1. Mo (Im3̄m), (100) cleavage through a layer of substitutional Zr on Mo sites, 2.52 Zr per nm² or 1 per 4 primitive cells of the plane, neutral cell, cut between atomic planes 1.58 Å apart: DFT (r2SCAN) (remark: not checked against measurements; r2SCAN probably overstates the clean faces' magnetism) relaxed work of separation W_sep (both surfaces combined) 6.35 J m⁻²